1. Ni3 Pd1 Si4 (space group #6), ε_biax = -1.5% in the (001) plane: PET-OMat-S (machine-learned potential) E_strain 4.478 meV/atom, average in-plane stress (σ_xx + σ_yy)/2 (tensile > 0) -3.695 GPa
2. ordered AlP0.5As0.5 (space group #160), ε_biax = -2.4% in the (0001) plane: PET-MAD-S 1.6 (machine-learned potential) E_strain 13.84 meV/atom, average in-plane stress (σ_xx + σ_yy)/2 (tensile > 0) -4.383 GPa